Computed values

EAM (force field) predicts that the (001) surface of PdNi (Pmmn) (21.6 Å film) has a surface energy per unit area of 1.76 J/m^2.
DFT (PBE) gives NaAgP$_{4}$Bi$_{2}$Se$_{12}$ (P1) (remark: doubtful) a hole effective mass (harmonic mean over directions) of 3.004 m_e.